When an ordered alloy with Se on 1 of 16 Si sites in Si [Fd-3m] (neutral Si15Se cell of symmetry F-43m, in shear on (111) along [11-2], other stresses relaxed) is calculated with DFT (PBEsol) (remark: not checked against measurements; earlier instabilities weren't tested), the ideal shear strength τ_max (first peak of true stress vs. strain) is 5.06 GPa, the γ_eng at τ_peak is 31.5 % and the relative change in ideal shear strength τ_max vs. the pure host is -24.5 %. We ran r2SCAN meta-GGA on Al1 N1 [P6_3mc] (WZ, (11-20)[0001] shear loading, other σ_ij = 0) (remark: this method missed its lab check; in r2SCAN an instability sets in before the peak) and found that its ideal shear strength τ_max (first peak of true stress vs. strain) is 28.7 GPa and its theoretical shear strength normalised by the shear modulus is 0.231.